First-principles data

Task: estimate the DFT (r2SCAN) result for HfNi2CuBe2 [Cmmm].
Answer: magnetic moment 0.00 μB/atom